1. the reaction CH3CCH3* → CH3CCH2* + H* on Si-terminated C54-TiSi2(111): harmonic transition-state theory on rev-vdW-DF2 (remark: this method missed its lab check on barriers) lg(k_fwd/s⁻¹) at 200 °C 9.4, lg(k_fwd/s⁻¹) at 300 °C 10.0, lg(k_fwd/s⁻¹) at 400 °C 10.4, log10 kb (s⁻¹ per site, unit coverages) at 300 °C 7.3
2. amorphous indium gallium zinc oxide with an atomic ratio of In:Ga:Zn = 1:4:1, O atom (neighbours Ga at 1.87 Å (which has 5 O), Ga at 1.93 Å (4 O), In at 2.15 Å (6 O); 2.85 Å from the defect) at an O vacancy (charge +1; the missing O was bonded to 1 In, 2 Ga and 1 Zn; nearest metals Ga at 1.8 Å, In at 2.3 Å, Zn at 2.7 Å, Ga at 2.8 Å and Zn at 3.2 Å): LAK on r2SCAN geometries (remark: not checked against measurements; a learned potential made the glass; this form is never the stable one in HSE06) contact hyperfine parameter for O-17 -76.5 MHz, oxygen-17 principal hyperfine parameter A of smallest magnitude -67.6 MHz, intermediate-magnitude principal component of the oxygen-17 hyperfine interaction -68.2 MHz, ¹⁷O hyperfine principal value (largest in magnitude) -93.8 MHz
3. adsorbate-free α-Al2O3(0001) surface, reaction H2 → H* + H* (dissociative adsorption), in-plane supercell area 1.37 nm²: HSE06-D3(BJ)//r2SCAN+rVV10 (remark: not checked against measurements) pre-reaction adsorption energy, negative when bound -0.25 eV, E(product) − E(separated reactants) -0.57 eV
4. reaction Ru(dmbd)(CO)2* → Ru(CO)2* + dmbd* on Ru(10-11), dmbd: 2,3-dimethylbutadiene: harmonic transition-state theory on RPBE//rev-vdW-DF2 (remark: DFT didn't follow the whole path) lg(k_fwd/s⁻¹) at 200 °C -1.3, lg(k_fwd/s⁻¹) at 300 °C 1.0, lg(k_fwd/s⁻¹) at 400 °C 2.7, log10 kb (s⁻¹ per site, unit coverages) at 300 °C -0.9
5. Si (#227), F on an interstitial site at the Shockley partial with a 90° angle between Burgers vector and dislocation line, Burgers vector 1/6⟨112⟩, line along ⟨110⟩, glide plane (111), core structure: glide set, with the double-period reconstruction, one defect per 15.4 Å of line: dielectric-dependent r2SCAN hybrid on r2SCAN geometries (remark: the same calculation in r2SCAN missed its lab check) segregation energy to the dislocation for charge state +1, sign chosen so that positive means attraction 0.86 eV
6. IrF5 adsorbate on Ir(211): RPBE//rev-vdW-DF2 (remark: the same calculation in rev-vdW-DF2 missed its lab check) binding energy to the surface (negative if bound) -2.90 eV, energy of formation from Ir(s), HF(g) and H2(g) 3.22 eV
7. slab model of the orthorhombic Pca21 HfO2 (011) surface (free-standing, 4 cation layers), bulk P ∥ c, clean slab: r2SCAN+rVV10 (remark: not checked against measurements; it may have no barrier to the lower form; only metastable) avg. cation Bader charge, cation layer no. 1 from positive polar face 2.56 e, avg. cation Bader charge, cation layer no. 2 from positive polar face 2.63 e, avg. cation Bader charge, cation layer no. 3 from positive polar face 2.64 e, avg. cation Bader charge, cation layer no. 4 from positive polar face 2.60 e
8. amorphous indium gallium zinc oxide with an atomic ratio of In:Ga:Zn = 1:1:4, O atom (bonded to 4 Zn; 3.17 Å from the defect) at interstitial H (charge +1; as a hydroxyl; nearest metals Zn at 2.3 Å, Zn at 2.4 Å, Zn at 2.4 Å, In at 2.5 Å and Zn at 2.6 Å): r²SCAN (remark: such values missed their lab check; a learned potential made the glass; includes a lasting rearrangement of the glass; the sign means little, as η is near 1) ¹⁷O C_Q -2.27 MHz, quadrupole asymmetry parameter η 0.91
9. clean GaAs(001) with the c(4×4)β reconstruction, reaction H2(g) → H* + H* (dissociative adsorption) at the two atoms of one dimer (bare As and bare As), dimer located midway along its block, lateral cell area 1.28 nm²: r2SCAN+rVV10 (remark: this method missed its lab check on barriers) transition-state energy relative to the adsorbed state 2.12 eV, ΔETS with reactants at infinite separation as reference 2.09 eV, effective energy barrier (largest climb from any state to any later state on the path) 2.12 eV
10. amorphous InGaZnO4 with a low mass density of 5.53 g cm⁻³, O atom (bonded to 2 In and 1 Zn at 1.86 to 2.06 Å), quenched, defect-free, sample ID 8: LAK on r2SCAN geometries (remark: such values missed their lab check; a learned potential made the glass) ¹⁷O C_Q 4.76 MHz
11. Cu (#225), Fe diffusion via vacancies, substitutional on the Cu site, paired with V_Cu: r²SCAN q_Bader(Fe) at the transition state 0.49 e, Fe magnetic moment at the saddle point 2.98 Bohr magnetons, relaxation volume at the saddle point -0.6 Å³, minimum Fe-Cu distance at the transition state 2.49 Å
12. the gas-phase dissociative electron attachment e⁻ + GeH(SiH3) → GeH + SiH3⁻: r2SCAN-D4//ωB97X-D3(BJ) (remark: not checked against measurements) minimum energy thermochemically required for the reaction at 0 K 1.04 eV